First-principles data

Q: What does HSE06 give for antifluorite dipotassium oxide?
A: The lattice parameter a is 6.408 Å, the crystallographic density D<sub>x</sub> is 2.378 g/cc, the ⟨d<sub>NN</sub>⟩ is 2.775 Å and the K–neighbour distance averaged over the 4 closest atoms is 2.775 Å.
When it is measured, a = 6.45 Å (cF12) and the density is 2.32 g/cm³ (cubic, 293 K, listed as specific gravity).

Q: What does PET-OMAD-S (machine-learned potential) give for Cd<sub>2</sub>Hg<sub>4</sub>Se<sub>3</sub>S<sub>3</sub> (P1, No. 1)?
A: The heat of formation is -0.33 eV per atom.